Calculations on TiVO4 in I41md with MS0 yield a computed band-gap energy of 0.0 eV.